YRu₂SiC(001) surface (No. 63) by r2SCAN => surface energy γ 2.24 J/m^2
Sr₂La₂MgTi₃O₁₂(001) surface (No. 1) by r2SCAN => surface energy γ 1.29 J/m^2
Zr₃Al₄C₆(0001) surface (No. 166) by r2SCAN => surface energy γ 1.19 J/m^2
Mg₂ZnS₃(132) surface (No. 43) by r2SCAN => surface energy γ 0.63 J/m^2